{"formula": "Br3In", "sg": "C2/m, #12", "case": "2D sheet, 1 ML", "xc": "LDA", "valence band maximum below the vacuum level [eV]": 7.10}
{"formula": "ordered SnSe0.5Te0.5", "sg": "R-3m, #166", "case": "As-for-Se substitution (As(Se)), with 25% arsenic", "xc": "PBEsol", "cell parameter a [Å]": 4.290, "length of lattice vector c [Å]": 21.06, "doped-site bond distance d_avg, averaged over the 6 nearest neighbours [Å]": 2.918, "ΔV/V (per-atom volumes) [%]": -2.172}
{"formula": "Hf2Se3S", "sg": "Cm", "case": "sheet, 1 layer", "xc": "PBE+D3(BJ)", "formation energy from the elements [eV atom⁻¹]": -1.32}
{"formula": "monoclinic HfO2", "sg": "P21/c", "case": "(010) surface, 10.3 Å film", "xc": "PBEsol", "surface energy [J m-2]": 2.75}
{"formula": "O4SiTi(100) surface", "sg": "Cmmm, #65", "case": "d_slab = 12.5 Å", "xc": "PBEsol", "theoretical band-gap energy [eV]": 1.22}
{"formula": "MgTiO3", "sg": "C2/m", "xc": "r²SCAN", "shortest nearest-neighbor distance [Å]": 1.757}
{"formula": "F4FeMg(100) surface", "sg": "Cmmm, #65", "case": "d_slab = 10.0 Å", "xc": "PBEsol", "average nearest-neighbour interatomic distance [Å]": 1.976, "slab thickness between the outermost nuclei [Å]": 9.216, "shortest nearest-neighbor distance [Å]": 1.880}
{"formula": "ordered W0.5Mo0.5S2", "sg": "P-6m2, #187", "case": "Sb-for-Mo substitution (Sb(Mo)), 1/4 substitution", "xc": "LDA", "remark": "doubtful", "cell spin magnetic moment [μ_B]": 0.187, "maximum site-projected spin moment [μ_B]": 0.031}
{"formula": "InGa2Al2As5", "sg": "Cm", "case": "(010) surface, 4.1 Å film", "xc": "PBE+D3(BJ)", "remark": "doubtful: it includes the strain energy of another functional's geometry", "surface energy [J m-2]": 0.68}
{"formula": "HfO4Sn", "sg": "Cmmm, #65", "xc": "PBE", "remark": "doubtful: it includes the strain energy of another functional's geometry", "formation energy from the elements [eV atom⁻¹]": -2.59}
{"formula": "ordered CoGe0.5Si0.5(001) surface", "sg": "P21, #4", "case": "d_slab = 9.0 Å", "xc": "rSCAN", "theoretical band-gap energy [eV]": 0.00}
{"formula": "AsIn3PSb(11-20) surface", "sg": "P3m1, #156", "case": "d_slab = 6.6 Å", "xc": "PBE", "average nearest-neighbour interatomic distance [Å]": 2.654, "slab thickness between the outermost nuclei [Å]": 5.327, "shortest nearest-neighbor distance [Å]": 2.546}
{"formula": "MgSiN2", "sg": "R-3m", "case": "(10-10) surface, 5.7 Å film", "xc": "PBEsol", "average nearest-neighbour interatomic distance [Å]": 1.884, "slab thickness between the outermost nuclei [Å]": 5.511, "shortest nearest-neighbor distance [Å]": 1.728}
{"formula": "MgHg3S4", "sg": "P3m1", "xc": "r²SCAN+D4", "V/N [A^3/atom]": 24.9}
{"formula": "MnP-type NiSi", "case": "Au-for-Ni substitution (Au(Ni)), with 6.25% gold", "xc": "rev-vdW-DF2", "density of states within about 0.4 eV of the Fermi energy [states/eV per atom]": 0.305}
{"formula": "Ta2O5", "sg": "Cmmm", "case": "(110) surface, 3.7 Å film", "xc": "MACE-MPA-0 (machine-learned potential)", "surface energy [J m-2]": 0.56}